Relaxed structures from a DFT study of SiH3 adsorbed on Rh(211) precovered with 1.7 hfac per nm²

They can include metastable forms and reference structures, such as a clean host or a free molecule. Learned potentials proposed many of the starting structures, and made any amorphous part.

A slab (C15F18H6O6Rh120Si), relaxed in rev-vdW-DF2 with the first 60 atoms held:
166
Lattice="13.4753 0 0 -2.6951 13.2031 0 0 0 27.5" pbc="T T F"
Rh 6.738 0 6
Rh -0.27 1.32 6
Rh 6.199 2.641 6
Rh -0.808 3.961 6
Rh 5.66 5.281 6
Rh -1.347 6.601 6
Rh 5.121 7.922 6
Rh -1.887 9.242 6
Rh 4.582 10.562 6
Rh -2.426 11.883 6
Rh 2.156 0.44 6.778
Rh 8.624 1.76 6.778
Rh 1.617 3.081 6.778
Rh 8.085 4.401 6.778
Rh 1.078 5.721 6.778
Rh 7.546 7.042 6.778
Rh 0.539 8.362 6.778
Rh 7.007 9.682 6.778
Rh 0 11.002 6.778
Rh 6.468 12.323 6.778
Rh 11.05 0.88 7.556
Rh 4.043 2.2 7.556
Rh 10.511 3.521 7.556
Rh 3.504 4.841 7.556
Rh 9.972 6.161 7.556
Rh 2.965 7.482 7.556
Rh 9.433 8.802 7.556
Rh 2.426 10.122 7.556
Rh 8.894 11.443 7.556
Rh 1.887 12.763 7.556
Rh 0 0 8.334
Rh 6.468 1.32 8.334
Rh -0.539 2.641 8.334
Rh 5.929 3.961 8.334
Rh -1.078 5.281 8.334
Rh 5.39 6.601 8.334
Rh -1.617 7.922 8.334
Rh 4.851 9.242 8.334
Rh -2.156 10.562 8.334
Rh 4.312 11.883 8.334
Rh 8.894 0.44 9.112
Rh 1.887 1.76 9.112
Rh 8.355 3.081 9.112
Rh 1.347 4.401 9.112
Rh 7.816 5.721 9.112
Rh 0.808 7.042 9.112
Rh 7.277 8.362 9.112
Rh 0.27 9.682 9.112
Rh 6.738 11.002 9.112
Rh -0.269 12.323 9.112
Rh 4.312 0.88 9.89
Rh 10.78 2.2 9.89
Rh 3.773 3.521 9.89
Rh 10.241 4.841 9.89
Rh 3.234 6.161 9.89
Rh 9.702 7.482 9.89
Rh 2.695 8.802 9.89
Rh 9.163 10.122 9.89
Rh 2.156 11.443 9.89
Rh 8.624 12.763 9.89
Rh 12.108 6.596 10.648
Rh 5.096 7.918 10.646
Rh 4.563 10.565 10.649
Rh 6.723 0.002 10.659
Rh 13.187 1.319 10.652
Rh 6.173 2.634 10.667
Rh 12.646 3.953 10.656
Rh 5.642 5.273 10.65
Rh 11.568 9.239 10.654
Rh 11.023 11.878 10.656
Rh 2.137 0.438 11.397
Rh 8.608 1.761 11.412
Rh 1.602 3.084 11.419
Rh 8.067 4.389 11.398
Rh 1.051 5.709 11.416
Rh 7.521 7.038 11.4
Rh 0.524 8.353 11.387
Rh 6.979 9.683 11.407
Rh -0.024 11.001 11.394
Rh 6.46 12.322 11.402
Rh 11.053 0.879 12.2
Rh 10.511 3.53 12.229
Rh 3.504 4.827 12.196
Rh 9.975 6.163 12.187
Rh 2.971 7.484 12.219
Rh 9.435 8.803 12.211
Rh 2.429 10.124 12.177
Rh 8.887 11.428 12.236
Rh 1.894 12.765 12.219
Rh 4.05 2.185 12.255
Rh 13.47 0.003 13.009
Rh 6.479 1.327 13.041
Rh -0.523 2.633 13.007
Rh 5.935 3.96 13.027
Rh -1.079 5.286 13.004
Rh 5.397 6.602 13.011
Rh -1.603 7.919 13.012
Rh 4.84 9.246 13.007
Rh -2.148 10.558 13.027
Rh 4.327 11.89 13.019
Rh 1.857 1.723 13.688
Rh 8.349 3.109 13.707
Rh 7.781 5.713 13.681
Rh 0.822 7.064 13.687
Rh 7.232 8.363 13.687
Rh 0.235 9.667 13.674
Rh 6.715 10.985 13.694
Rh -0.314 12.317 13.686
Rh 8.827 0.429 13.756
Rh 1.323 4.415 13.751
Rh 3.249 6.164 14.444
Rh 4.256 0.844 14.485
Rh 10.785 2.282 14.496
Rh 3.708 3.501 14.521
Rh 10.196 4.864 14.49
Rh 9.645 7.461 14.46
Rh 2.649 8.81 14.466
Rh 9.133 10.101 14.474
Rh 2.107 11.409 14.467
Rh 8.642 12.689 14.499
Si 9.871 0.656 15.849
O 0.81 4.278 15.801
H 10.712 2.285 16.147
H 8.573 12.705 16.156
O 10.635 5.565 16.325
C 10.421 6.876 16.339
O 3.066 9.453 16.317
C 2.858 10.762 16.347
C 3.888 4.513 16.436
O 3.53 5.784 16.383
O 4.005 0.461 16.549
C 2.941 3.398 16.537
F -0.689 7.14 16.517
C 9.03 7.338 16.517
O 8.897 9.761 16.526
F 5.216 11.09 16.51
C 1.47 11.252 16.485
C 1.513 3.618 16.595
F 6.193 5.124 16.585
F 11.599 8.969 16.651
H 0.782 10.435 16.74
H 8.361 6.51 16.779
F 3.957 12.854 16.815
C 11.609 7.646 16.941
C 8.558 8.627 16.95
F 5.7 3.036 17.024
C 4.027 11.513 16.994
C 1.078 12.531 17.03
H 3.299 2.538 17.109
C 5.252 4.31 17.119
H 9.281 0.555 17.211
F 0.584 1.604 17.402
F 6.257 8.246 17.351
C 0.726 2.918 17.729
F -0.492 3.446 17.885
C 7.404 8.611 17.982
F -1.05 12.098 17.977
F 11.58 7.531 18.293
F 4.03 11.286 18.33
C 0.21 12.481 18.307
F 5.159 4.612 18.436
F 7.22 9.815 18.537
F 2.847 0.471 18.916
F 1.385 2.991 18.903
F 7.638 7.713 18.965
F 0.699 11.577 19.183

A slab (C15F18H6O6Rh120Si), relaxed in rev-vdW-DF2 with the first 60 atoms held:
166
Lattice="13.4753 0 0 -2.6951 13.2031 0 0 0 27.5" pbc="T T F"
Rh 6.738 0 6
Rh -0.27 1.32 6
Rh 6.199 2.641 6
Rh -0.808 3.961 6
Rh 5.66 5.281 6
Rh -1.347 6.601 6
Rh 5.121 7.922 6
Rh -1.887 9.242 6
Rh 4.582 10.562 6
Rh -2.426 11.883 6
Rh 2.156 0.44 6.778
Rh 8.624 1.76 6.778
Rh 1.617 3.081 6.778
Rh 8.085 4.401 6.778
Rh 1.078 5.721 6.778
Rh 7.546 7.042 6.778
Rh 0.539 8.362 6.778
Rh 7.007 9.682 6.778
Rh 0 11.002 6.778
Rh 6.468 12.323 6.778
Rh 11.05 0.88 7.556
Rh 4.043 2.2 7.556
Rh 10.511 3.521 7.556
Rh 3.504 4.841 7.556
Rh 9.972 6.161 7.556
Rh 2.965 7.482 7.556
Rh 9.433 8.802 7.556
Rh 2.426 10.122 7.556
Rh 8.894 11.443 7.556
Rh 1.887 12.763 7.556
Rh 0 0 8.334
Rh 6.468 1.32 8.334
Rh -0.539 2.641 8.334
Rh 5.929 3.961 8.334
Rh -1.078 5.281 8.334
Rh 5.39 6.601 8.334
Rh -1.617 7.922 8.334
Rh 4.851 9.242 8.334
Rh -2.156 10.562 8.334
Rh 4.312 11.883 8.334
Rh 8.894 0.44 9.112
Rh 1.887 1.76 9.112
Rh 8.355 3.081 9.112
Rh 1.347 4.401 9.112
Rh 7.816 5.721 9.112
Rh 0.808 7.042 9.112
Rh 7.277 8.362 9.112
Rh 0.27 9.682 9.112
Rh 6.738 11.002 9.112
Rh -0.269 12.323 9.112
Rh 4.312 0.88 9.89
Rh 10.78 2.2 9.89
Rh 3.773 3.521 9.89
Rh 10.241 4.841 9.89
Rh 3.234 6.161 9.89
Rh 9.702 7.482 9.89
Rh 2.695 8.802 9.89
Rh 9.163 10.122 9.89
Rh 2.156 11.443 9.89
Rh 8.624 12.763 9.89
Rh 12.108 6.596 10.648
Rh 5.096 7.918 10.646
Rh 4.563 10.565 10.649
Rh 6.723 0.002 10.659
Rh 13.187 1.319 10.652
Rh 6.173 2.634 10.667
Rh 12.646 3.953 10.656
Rh 5.642 5.273 10.65
Rh 11.568 9.239 10.654
Rh 11.023 11.879 10.656
Rh 2.137 0.438 11.397
Rh 8.608 1.761 11.412
Rh 1.601 3.084 11.419
Rh 8.067 4.389 11.398
Rh 1.051 5.709 11.416
Rh 7.521 7.038 11.4
Rh 0.524 8.354 11.387
Rh 6.979 9.683 11.407
Rh -0.024 11.001 11.394
Rh 6.46 12.322 11.402
Rh 11.053 0.879 12.2
Rh 10.51 3.53 12.229
Rh 3.504 4.827 12.196
Rh 9.975 6.163 12.187
Rh 2.971 7.484 12.219
Rh 9.435 8.803 12.212
Rh 2.429 10.124 12.177
Rh 8.887 11.428 12.236
Rh 1.893 12.765 12.219
Rh 4.05 2.185 12.255
Rh 13.47 0.003 13.009
Rh 6.479 1.327 13.041
Rh -0.523 2.633 13.007
Rh 5.935 3.96 13.027
Rh -1.08 5.285 13.004
Rh 5.397 6.602 13.011
Rh -1.603 7.919 13.012
Rh 4.84 9.246 13.008
Rh -2.148 10.558 13.027
Rh 4.327 11.89 13.019
Rh 1.858 1.723 13.688
Rh 8.348 3.109 13.707
Rh 7.78 5.713 13.681
Rh 0.822 7.063 13.686
Rh 7.232 8.363 13.688
Rh 0.235 9.667 13.674
Rh 6.715 10.986 13.695
Rh -0.313 12.317 13.687
Rh 8.826 0.429 13.755
Rh 1.323 4.415 13.752
Rh 3.249 6.164 14.444
Rh 4.256 0.844 14.485
Rh 10.785 2.282 14.496
Rh 3.709 3.502 14.52
Rh 10.195 4.864 14.49
Rh 9.645 7.461 14.461
Rh 2.647 8.81 14.465
Rh 9.133 10.101 14.473
Rh 2.108 11.41 14.468
Rh 8.642 12.689 14.499
Si 9.871 0.656 15.848
O 0.814 4.275 15.803
H 10.714 2.284 16.147
H 8.572 12.705 16.156
O 10.634 5.564 16.326
C 10.422 6.876 16.34
O 3.055 9.446 16.32
C 3.891 4.515 16.435
O 3.53 5.785 16.383
C 2.853 10.757 16.35
C 2.946 3.398 16.538
F -0.687 7.135 16.517
C 9.032 7.342 16.519
O 8.901 9.765 16.526
F 5.213 11.079 16.505
C 1.469 11.256 16.485
O 4.011 0.465 16.552
C 1.518 3.611 16.593
F 6.193 5.138 16.585
F 11.604 8.966 16.65
H 0.773 10.444 16.738
H 8.362 6.516 16.783
F 3.958 12.843 16.823
C 11.612 7.643 16.941
F 5.712 3.045 17.012
C 8.567 8.632 16.956
C 4.027 11.502 16.996
C 1.089 12.537 17.037
H 3.308 2.538 17.108
C 5.256 4.315 17.116
H 9.28 0.554 17.21
F 0.616 1.579 17.389
F 6.274 8.245 17.393
C 0.731 2.895 17.718
F -0.497 3.401 17.863
C 7.428 8.618 18.004
F -1.012 12.086 18.035
F 11.584 7.53 18.293
F 4.035 11.269 18.331
C 0.249 12.489 18.334
F 5.163 4.608 18.434
F 7.247 9.825 18.555
F 2.885 0.483 18.933
F 1.377 2.978 18.899
F 7.68 7.728 18.989
F 0.771 11.599 19.205

A slab (C15F18H6O6Rh120Si), relaxed in rev-vdW-DF2 with the first 60 atoms held:
166
Lattice="13.4753 0 0 -2.6951 13.2031 0 0 0 27.5" pbc="T T F"
Rh 6.738 0 6
Rh -0.27 1.32 6
Rh 6.199 2.641 6
Rh -0.808 3.961 6
Rh 5.66 5.281 6
Rh -1.347 6.601 6
Rh 5.121 7.922 6
Rh -1.887 9.242 6
Rh 4.582 10.562 6
Rh -2.426 11.883 6
Rh 2.156 0.44 6.778
Rh 8.624 1.76 6.778
Rh 1.617 3.081 6.778
Rh 8.085 4.401 6.778
Rh 1.078 5.721 6.778
Rh 7.546 7.042 6.778
Rh 0.539 8.362 6.778
Rh 7.007 9.682 6.778
Rh 0 11.002 6.778
Rh 6.468 12.323 6.778
Rh 11.05 0.88 7.556
Rh 4.043 2.2 7.556
Rh 10.511 3.521 7.556
Rh 3.504 4.841 7.556
Rh 9.972 6.161 7.556
Rh 2.965 7.482 7.556
Rh 9.433 8.802 7.556
Rh 2.426 10.122 7.556
Rh 8.894 11.443 7.556
Rh 1.887 12.763 7.556
Rh 0 0 8.334
Rh 6.468 1.32 8.334
Rh -0.539 2.641 8.334
Rh 5.929 3.961 8.334
Rh -1.078 5.281 8.334
Rh 5.39 6.601 8.334
Rh -1.617 7.922 8.334
Rh 4.851 9.242 8.334
Rh -2.156 10.562 8.334
Rh 4.312 11.883 8.334
Rh 8.894 0.44 9.112
Rh 1.887 1.76 9.112
Rh 8.355 3.081 9.112
Rh 1.347 4.401 9.112
Rh 7.816 5.721 9.112
Rh 0.808 7.042 9.112
Rh 7.277 8.362 9.112
Rh 0.27 9.682 9.112
Rh 6.738 11.002 9.112
Rh -0.269 12.323 9.112
Rh 4.312 0.88 9.89
Rh 10.78 2.2 9.89
Rh 3.773 3.521 9.89
Rh 10.241 4.841 9.89
Rh 3.234 6.161 9.89
Rh 9.702 7.482 9.89
Rh 2.695 8.802 9.89
Rh 9.163 10.122 9.89
Rh 2.156 11.443 9.89
Rh 8.624 12.763 9.89
Rh 13.189 1.32 10.648
Rh 6.177 2.636 10.647
Rh 12.649 3.958 10.644
Rh 5.633 5.281 10.632
Rh 12.099 6.594 10.646
Rh 11.568 9.239 10.643
Rh 11.027 11.88 10.65
Rh 4.017 13.19 10.64
Rh 5.101 7.919 10.655
Rh 4.56 10.558 10.652
Rh 2.132 0.433 11.407
Rh 8.596 1.754 11.411
Rh 1.602 3.082 11.409
Rh 8.058 4.392 11.412
Rh 1.052 5.723 11.407
Rh 7.522 7.032 11.401
Rh 0.511 8.357 11.405
Rh 6.987 9.687 11.411
Rh -0.022 11.001 11.395
Rh 6.44 12.302 11.432
Rh 11.049 0.882 12.181
Rh 4.038 2.213 12.169
Rh 10.508 3.515 12.2
Rh 3.511 4.864 12.227
Rh 9.98 6.15 12.24
Rh 2.966 7.49 12.204
Rh 9.437 8.806 12.183
Rh 2.418 10.121 12.218
Rh 8.887 11.456 12.234
Rh 1.889 12.742 12.217
Rh 13.473 -0.001 13.015
Rh 6.504 1.288 13.041
Rh -0.515 2.655 13.006
Rh 5.95 4 13.039
Rh 12.395 5.281 13.013
Rh 5.404 6.61 13.013
Rh -1.615 7.923 13.009
Rh 4.86 9.244 13.012
Rh -2.147 10.559 12.998
Rh 4.311 11.876 13.007
Rh 8.886 0.42 13.703
Rh 1.873 1.765 13.701
Rh 8.346 3.08 13.736
Rh 1.327 4.424 13.702
Rh 7.835 5.74 13.711
Rh 0.771 7.026 13.694
Rh 7.269 8.347 13.673
Rh 0.238 9.684 13.69
Rh -0.306 12.316 13.692
Rh 6.718 10.999 13.796
Rh 4.243 0.878 14.458
Rh 10.799 2.208 14.479
Rh 3.732 3.501 14.455
Rh 10.226 4.82 14.47
Rh 3.245 6.189 14.532
Rh 9.673 7.499 14.48
Rh 2.619 8.819 14.503
Rh 9.168 10.119 14.463
Rh 2.109 11.445 14.453
Rh 8.623 12.799 14.463
Si 5.897 2.555 14.97
H 4.217 4.894 15.29
H 3.913 0.928 16.01
O 6.304 10.213 16.092
C 11.764 2.463 16.336
H 6.527 2.739 16.315
F -1.268 9.603 16.252
O 11.179 0.127 16.41
H 12.787 2.065 16.387
O 10.878 4.718 16.449
O 9.893 8.082 16.391
H 4.453 9.123 16.365
C 3.358 9.208 16.418
C 10.764 1.391 16.453
O 3.275 6.789 16.455
C 2.654 7.951 16.547
C 9.843 9.404 16.452
C 8.641 10.185 16.517
O 2.384 11.405 16.52
F 0.359 7.235 16.633
C 7.286 9.658 16.617
F 6.918 7.284 16.744
F 8.514 0.713 16.836
C 11.649 3.821 16.848
H 8.715 11.236 16.823
F 11.119 11.4 16.865
C 11.138 10.049 16.951
C 2.947 10.455 17.082
C 9.49 1.539 17.288
F 9.002 2.799 17.293
C 1.341 7.859 17.332
F 0.429 4.286 17.391
C 7.011 8.402 17.507
F 0.884 9.089 17.684
C -0.811 4.217 17.945
F 5.837 8.55 18.156
F 11.338 9.725 18.25
F 7.969 8.221 18.427
F 12.372 5.394 18.5
F 1.532 7.16 18.466
F 9.742 1.196 18.573
C 3.348 10.697 18.559
F 4.582 11.26 18.581
F 12.699 3.273 18.913
F 3.397 9.541 19.247
F 2.491 11.527 19.166

A slab (C15F18H6O6Rh120Si), relaxed in rev-vdW-DF2 with the first 60 atoms held:
166
Lattice="13.4753 0 0 -2.6951 13.2031 0 0 0 27.5" pbc="T T F"
Rh 6.738 0 6
Rh -0.27 1.32 6
Rh 6.199 2.641 6
Rh -0.808 3.961 6
Rh 5.66 5.281 6
Rh -1.347 6.601 6
Rh 5.121 7.922 6
Rh -1.887 9.242 6
Rh 4.582 10.562 6
Rh -2.426 11.883 6
Rh 2.156 0.44 6.778
Rh 8.624 1.76 6.778
Rh 1.617 3.081 6.778
Rh 8.085 4.401 6.778
Rh 1.078 5.721 6.778
Rh 7.546 7.042 6.778
Rh 0.539 8.362 6.778
Rh 7.007 9.682 6.778
Rh 0 11.002 6.778
Rh 6.468 12.323 6.778
Rh 11.05 0.88 7.556
Rh 4.043 2.2 7.556
Rh 10.511 3.521 7.556
Rh 3.504 4.841 7.556
Rh 9.972 6.161 7.556
Rh 2.965 7.482 7.556
Rh 9.433 8.802 7.556
Rh 2.426 10.122 7.556
Rh 8.894 11.443 7.556
Rh 1.887 12.763 7.556
Rh 0 0 8.334
Rh 6.468 1.32 8.334
Rh -0.539 2.641 8.334
Rh 5.929 3.961 8.334
Rh -1.078 5.281 8.334
Rh 5.39 6.601 8.334
Rh -1.617 7.922 8.334
Rh 4.851 9.242 8.334
Rh -2.156 10.562 8.334
Rh 4.312 11.883 8.334
Rh 8.894 0.44 9.112
Rh 1.887 1.76 9.112
Rh 8.355 3.081 9.112
Rh 1.347 4.401 9.112
Rh 7.816 5.721 9.112
Rh 0.808 7.042 9.112
Rh 7.277 8.362 9.112
Rh 0.27 9.682 9.112
Rh 6.738 11.002 9.112
Rh -0.269 12.323 9.112
Rh 4.312 0.88 9.89
Rh 10.78 2.2 9.89
Rh 3.773 3.521 9.89
Rh 10.241 4.841 9.89
Rh 3.234 6.161 9.89
Rh 9.702 7.482 9.89
Rh 2.695 8.802 9.89
Rh 9.163 10.122 9.89
Rh 2.156 11.443 9.89
Rh 8.624 12.763 9.89
Rh 6.179 2.636 10.632
Rh 5.631 5.294 10.608
Rh 12.098 6.591 10.648
Rh 11.568 9.239 10.644
Rh 4.563 10.555 10.648
Rh 4.022 13.178 10.614
Rh 13.189 1.321 10.651
Rh 12.645 3.956 10.652
Rh 5.102 7.925 10.65
Rh 11.029 11.88 10.652
Rh 2.133 0.436 11.41
Rh 8.594 1.757 11.421
Rh 1.603 3.079 11.406
Rh 8.06 4.389 11.418
Rh 1.052 5.719 11.405
Rh 7.525 7.032 11.401
Rh 0.51 8.355 11.407
Rh 6.99 9.689 11.412
Rh -0.017 10.999 11.394
Rh 6.443 12.305 11.434
Rh 11.047 0.885 12.184
Rh 4.047 2.202 12.184
Rh 10.477 3.507 12.229
Rh 3.51 4.865 12.218
Rh 9.986 6.145 12.243
Rh 2.967 7.491 12.195
Rh 9.44 8.808 12.183
Rh 2.424 10.113 12.212
Rh 8.895 11.457 12.235
Rh 1.891 12.74 12.221
Rh 0.011 0.005 13.023
Rh 6.495 1.268 12.962
Rh -0.515 2.649 13.014
Rh 5.929 4.025 12.955
Rh 12.396 5.272 13.017
Rh 5.403 6.616 13.006
Rh -1.607 7.919 13.013
Rh 4.862 9.245 13.012
Rh -2.134 10.565 13.001
Rh 4.318 11.868 13
Rh 8.886 0.416 13.7
Rh 1.898 1.769 13.714
Rh 1.35 4.406 13.7
Rh 7.836 5.747 13.706
Rh 0.778 7.018 13.69
Rh 7.27 8.35 13.672
Rh 0.243 9.688 13.692
Rh -0.286 12.333 13.698
Rh 6.725 10.999 13.796
Rh 8.266 3.069 13.888
Rh 4.324 0.851 14.52
Rh 10.789 2.209 14.493
Rh 3.776 3.557 14.523
Rh 10.224 4.826 14.479
Rh 3.213 6.174 14.479
Rh 9.672 7.501 14.478
Rh 2.621 8.807 14.503
Rh 9.183 10.119 14.463
Rh 2.127 11.433 14.457
Rh 8.629 12.801 14.462
Si 5.943 2.598 14.848
H 7.405 2.939 15.508
H 5.391 1.14 15.78
H 4.854 3.782 15.766
O 6.335 10.247 16.108
C 11.754 2.465 16.344
H 4.49 9.164 16.306
F -1.235 9.511 16.284
O 11.196 0.121 16.41
H 12.785 2.086 16.38
O 3.444 6.742 16.386
O 9.895 8.068 16.392
C 3.394 9.171 16.407
C 10.772 1.381 16.475
O 10.86 4.715 16.463
C 2.77 7.875 16.526
C 9.867 9.391 16.45
C 8.676 10.19 16.521
O 2.382 11.346 16.53
F 0.509 7.041 16.622
C 7.314 9.682 16.628
F 6.918 7.313 16.757
H 8.768 11.241 16.825
F -2.277 11.36 16.82
F 8.51 0.728 16.865
C 11.618 3.816 16.878
C 11.174 10.012 16.947
C 2.932 10.391 17.095
C 9.52 1.499 17.346
C 1.467 7.705 17.32
F 9.06 2.767 17.453
C 7.027 8.429 17.519
F 0.379 4.156 17.58
F 0.948 8.906 17.685
C 12.574 4.188 18.034
F 5.858 8.593 18.172
F 11.344 9.724 18.26
F 1.7 7.003 18.444
F 7.986 8.237 18.436
F 12.321 5.399 18.53
F 9.792 1.062 18.598
C 3.279 10.612 18.588
F 4.477 11.244 18.656
F 12.468 3.276 19.03
F 3.377 9.445 19.25
F 2.361 11.378 19.192

A slab (C15F18H3O6Rh120), relaxed in rev-vdW-DF2 with the first 60 atoms held:
162
Lattice="13.4753 0 0 -2.6951 13.2031 0 0 0 27.5" pbc="T T F"
Rh 6.738 0 6
Rh -0.27 1.32 6
Rh 6.199 2.641 6
Rh -0.808 3.961 6
Rh 5.66 5.281 6
Rh -1.347 6.601 6
Rh 5.121 7.922 6
Rh -1.887 9.242 6
Rh 4.582 10.562 6
Rh -2.426 11.883 6
Rh 2.156 0.44 6.778
Rh 8.624 1.76 6.778
Rh 1.617 3.081 6.778
Rh 8.085 4.401 6.778
Rh 1.078 5.721 6.778
Rh 7.546 7.042 6.778
Rh 0.539 8.362 6.778
Rh 7.007 9.682 6.778
Rh 0 11.002 6.778
Rh 6.468 12.323 6.778
Rh 11.05 0.88 7.556
Rh 4.043 2.2 7.556
Rh 10.511 3.521 7.556
Rh 3.504 4.841 7.556
Rh 9.972 6.161 7.556
Rh 2.965 7.482 7.556
Rh 9.433 8.802 7.556
Rh 2.426 10.122 7.556
Rh 8.894 11.443 7.556
Rh 1.887 12.763 7.556
Rh 0 0 8.334
Rh 6.468 1.32 8.334
Rh -0.539 2.641 8.334
Rh 5.929 3.961 8.334
Rh -1.078 5.281 8.334
Rh 5.39 6.601 8.334
Rh -1.617 7.922 8.334
Rh 4.851 9.242 8.334
Rh -2.156 10.562 8.334
Rh 4.312 11.883 8.334
Rh 8.894 0.44 9.112
Rh 1.887 1.76 9.112
Rh 8.355 3.081 9.112
Rh 1.347 4.401 9.112
Rh 7.816 5.721 9.112
Rh 0.808 7.042 9.112
Rh 7.277 8.362 9.112
Rh 0.27 9.682 9.112
Rh 6.738 11.002 9.112
Rh -0.269 12.323 9.112
Rh 4.312 0.88 9.89
Rh 10.78 2.2 9.89
Rh 3.773 3.521 9.89
Rh 10.241 4.841 9.89
Rh 3.234 6.161 9.89
Rh 9.702 7.482 9.89
Rh 2.695 8.802 9.89
Rh 9.163 10.122 9.89
Rh 2.156 11.443 9.89
Rh 8.624 12.763 9.89
Rh 13.187 1.319 10.649
Rh 12.111 6.598 10.647
Rh 5.095 7.915 10.646
Rh 4.561 10.562 10.646
Rh 6.717 0.001 10.654
Rh 6.17 2.636 10.663
Rh 12.648 3.954 10.653
Rh 5.639 5.273 10.653
Rh 11.571 9.24 10.652
Rh 11.024 11.879 10.653
Rh 2.129 0.437 11.401
Rh 8.597 1.762 11.398
Rh 1.594 3.081 11.424
Rh 8.06 4.397 11.392
Rh 1.052 5.712 11.415
Rh 7.517 7.036 11.4
Rh 0.526 8.355 11.388
Rh 6.977 9.672 11.4
Rh -0.024 11.002 11.395
Rh 6.45 12.317 11.387
Rh 11.05 0.879 12.183
Rh 10.512 3.547 12.212
Rh 3.501 4.825 12.196
Rh 9.973 6.17 12.178
Rh 2.972 7.484 12.22
Rh 9.438 8.796 12.206
Rh 2.428 10.124 12.178
Rh 8.895 11.411 12.214
Rh 1.89 12.766 12.218
Rh 4.046 2.185 12.25
Rh 6.481 1.326 13.033
Rh -0.539 2.641 13.022
Rh 5.938 3.955 13.032
Rh 12.393 5.291 13.005
Rh 5.401 6.601 13.014
Rh -1.601 7.921 13.011
Rh 4.845 9.25 13.005
Rh -2.146 10.555 13.028
Rh 4.328 11.894 13.006
Rh 10.764 13.197 13.024
Rh 8.883 0.441 13.688
Rh 1.853 1.72 13.688
Rh 8.366 3.091 13.703
Rh 1.32 4.416 13.745
Rh 7.786 5.703 13.683
Rh 0.821 7.069 13.689
Rh 7.237 8.372 13.689
Rh 0.239 9.671 13.679
Rh 6.724 11.008 13.691
Rh -0.315 12.317 13.691
Rh 10.742 2.169 14.422
Rh 3.242 6.163 14.444
Rh 8.566 12.77 14.418
Rh 4.269 0.847 14.476
Rh 3.708 3.501 14.517
Rh 10.209 4.84 14.489
Rh 9.647 7.456 14.459
Rh 2.654 8.814 14.466
Rh 9.136 10.126 14.464
Rh 2.122 11.416 14.465
O 0.808 4.258 15.803
O 10.618 5.559 16.322
C 10.418 6.874 16.336
O 3.154 9.475 16.289
C 2.966 10.788 16.314
C 3.841 4.529 16.446
O 3.439 5.785 16.392
F 5.34 11.046 16.398
C 2.94 3.383 16.547
C 1.504 3.505 16.524
F -0.689 7.12 16.501
C 9.033 7.357 16.515
O 8.913 9.783 16.51
C 1.594 11.297 16.515
O 4.146 0.504 16.555
F 6.123 5.223 16.579
F 11.61 8.955 16.65
F 4.149 12.867 16.637
H 8.354 6.54 16.786
H 0.908 10.495 16.818
C 11.615 7.631 16.934
C 4.18 11.537 16.888
F 5.71 3.118 17.016
C 8.583 8.653 16.955
F 0.912 1.278 17.096
H 3.329 2.522 17.097
C 5.217 4.373 17.119
C 1.263 12.588 17.08
F 12.868 2.817 17.414
F 6.301 8.268 17.445
C 0.707 2.573 17.47
C 7.467 8.65 18.028
F 4.211 11.38 18.233
F 11.594 7.51 18.285
F -0.687 12.045 18.314
F 5.122 4.668 18.436
C 0.557 12.569 18.455
F 7.297 9.86 18.57
F 1.119 2.707 18.747
F 3.145 0.594 18.98
F 7.743 7.768 19.015
F 1.237 11.789 19.321
